Within r2SCAN, the Zr-Zn-In compound Zr₄Zn₃In (space group P4/mmm) is found to have a ⟨q_Bader⟩(Zr) of 1.03 e, a ⟨q_Bader⟩(Zn) of -1.07 e and a ⟨q_Bader⟩(In) of -0.92 e.
Within r2SCAN, SrPdPtIn (space group R3m) is found to have a ⟨q_Bader⟩(Sr) of 1.42 e, a ⟨q_Bader⟩(Pd) of -0.70 e, a ⟨q_Bader⟩(Pt) of -1.19 e and a ⟨q_Bader⟩(In) of 0.46 e.
Within r2SCAN, the Sc-Zr-Ni compound ScZrNi₂ (space group Amm2) is found to have a ⟨q_Bader⟩(Sc) of 1.50 e, a ⟨q_Bader⟩(Zr) of 1.37 e and a ⟨q_Bader⟩(Ni) of -1.44 e.
Within r2SCAN, the Y-Fe-Ni compound Y₂Fe₃Ni (space group R3̄m) is found to have a ⟨q_Bader⟩(Y) of 1.43 e, a ⟨q_Bader⟩(Fe) of -0.60 e and a ⟨q_Bader⟩(Ni) of -1.06 e.
the Sr-Au-In compound Sr₂Au₄In₅ (space group Immm) was studied in r2SCAN, where its ⟨q_Bader⟩(Sr) equals 1.38 e, its ⟨q_Bader⟩(Au) equals -0.88 e and its ⟨q_Bader⟩(In) equals 0.15 e.
the Ta-Nb-Ru compound Ta₄NbRu₃ (space group P4/mmm) was studied in r2SCAN, where its ⟨q_Bader⟩(Ta) equals 0.95 e, its ⟨q_Bader⟩(Nb) equals 0.10 e and its ⟨q_Bader⟩(Ru) equals -1.30 e.
the Sc-Mg-Pt-Au compound ScMgPtAu (space group F4̄3m) was studied in r2SCAN, where its ⟨q_Bader⟩(Sc) equals 1.69 e, its ⟨q_Bader⟩(Mg) equals 1.61 e, its ⟨q_Bader⟩(Pt) equals -1.82 e and its ⟨q_Bader⟩(Au) equals -1.47 e.
the Ba-Ag-Sn compound Ba₂AgSn (space group Fm3̄m) was studied in r2SCAN, where its ⟨q_Bader⟩(Ba) equals 1.19 e, its ⟨q_Bader⟩(Ag) equals -0.80 e and its ⟨q_Bader⟩(Sn) equals -1.58 e.
cesium niobium phosphide (Cs₆NbP₄) (space group P6₃mc) was studied in r2SCAN+rVV10, where its ⟨q_Bader⟩(Cs) equals 0.71 e, its ⟨q_Bader⟩(Nb) equals 1.46 e and its ⟨q_Bader⟩(P) equals -1.43 e.
Within r2SCAN, the Ni-Pd-Pt compound Ni₂Pd₉Pt (space group P4/mmm) is found to have a ⟨q_Bader⟩(Ni) of 0.38 e, a ⟨q_Bader⟩(Pd) of -0.06 e and a ⟨q_Bader⟩(Pt) of -0.23 e.
cesium cobalt americium sulfide (CsCoAmS₃) (space group Cmcm) was studied in r2SCAN+rVV10, where its ⟨q_Bader⟩(Cs) equals 0.82 e, its ⟨q_Bader⟩(Co) equals 0.80 e, its ⟨q_Bader⟩(Am) equals 1.71 e and its ⟨q_Bader⟩(S) equals -1.11 e.
manganese titanium sulfide (MnTi₅S₁₀) (space group P3̄m1) was studied in r2SCAN+rVV10, where its ⟨q_Bader⟩(Mn) equals 1.16 e, its ⟨q_Bader⟩(Ti) equals 1.80 e and its ⟨q_Bader⟩(S) equals -1.02 e.